Calculations on a defect pair of a Ge dopant on a Si site and interstitial O (Ge_Si–O_i) in low quartz (SiO2) (charge -1, C1 symmetry) with RPBE at r2SCAN's lattice yield an O-Si bond distance at the defect site of 1.812 Å.